compound	space group	system	functional	remark	substitution energy [eV]
NbCo<sub>2</sub>Cu	Fm-3m, cubic	Au-for-Cu substitution, substituted fraction x = 1/8	LAK	doubtful: it includes the strain energy of another functional's geometry	0.49